DFT results

rock-salt zirconium monocarbide, +2.25% shear strain between [110] and [001]
functional: PET-OMAD-S (machine-learned potential)
energy relative to the unstrained cell: 2.203 meV/atom
shear stress: 2.602 GPa

tetragonal YC2 (I4/mmm), -3% uniaxial strain along [001], other dimensions held
functional: PET-OMat-S (machine-learned potential)
energy relative to the unstrained cell: 19.46 meV/atom
uniaxial stress, positive in tension: -16.09 GPa

tetragonal K2PdBr4 (potassium tetrabromopalladate) (P4/mmm), +3% uniaxial strain along [001], other dimensions held
functional: SCAN
energy relative to the unstrained cell: 1.629 meV/atom
uniaxial stress, positive in tension: 0.596 GPa

zinc-blende ZnSe, -1% biaxial strain in the (111) plane
functional: PET-OMat-S (machine-learned potential)
energy relative to the unstrained cell: 1.760 meV/atom
mean in-plane stress, positive in tension: -1.214 GPa

rhombohedral GeSiC2 (R3m), -3.6% biaxial strain in the (11-20) plane
functional: GFN1-xTB (tight binding)
energy relative to the unstrained cell: 42.58 meV/atom
mean in-plane stress, positive in tension: -16.18 GPa

trigonal AlB2N2P (P3m1), -3% biaxial strain in the (0001) plane
functional: MACE-MPA-0 (machine-learned potential)
energy relative to the unstrained cell: 22.26 meV/atom
mean in-plane stress, positive in tension: -12.74 GPa

rhombohedral B6P (boron subphosphide) (R-3m), +2.4% biaxial strain in the (0001) plane
functional: GGA-PBEsol
energy relative to the unstrained cell: 15.04 meV/atom
mean in-plane stress, positive in tension: 11.97 GPa

rock-salt calcium monoselenide (Fm-3m), -1% biaxial strain in the (001) plane
functional: GGA-PBEsol
energy relative to the unstrained cell: 2.254 meV/atom
mean in-plane stress, positive in tension: -1.408 GPa

rock-salt magnesia, +4.5% shear strain between [110] and [001]
functional: MACE-MPA-0 (machine-learned potential)
energy relative to the unstrained cell: 8.287 meV/atom
shear stress: 6.130 GPa

InAlN2 (P3m1), -2.4% biaxial strain in the (10-10) plane
functional: CHGNet 0.3.0 (machine-learned potential)
energy relative to the unstrained cell: 11.81 meV/atom
mean in-plane stress, positive in tension: -5.786 GPa

cubic BeTe (beryllium telluride) (F-43m), +1.6% biaxial strain in the (001) plane, other dimensions held
functional: GGA-PBEsol
energy relative to the unstrained cell: 4.383 meV/atom
mean in-plane stress, positive in tension: 2.133 GPa

In2GaN3 (P-3m1), +3% biaxial strain in the (0001) plane
functional: MACE-MPA-0 (machine-learned potential)
energy relative to the unstrained cell: 23.20 meV/atom
mean in-plane stress, positive in tension: 9.791 GPa